Computed values

Crystal, Case, Functional, Mean length of the Co–Ta bonds joining the added atoms to the substrate [Å], Mean length of the Si–Ta bonds joining the added atoms to the substrate [Å]
C1-structure CoSi2(111) with Si termination and one Ta adatom per simulation cell, "cut with its top layer 0.77 Å above the next (Co) layer, 147 Å² surface cell", r2SCAN, 2.56, 2.50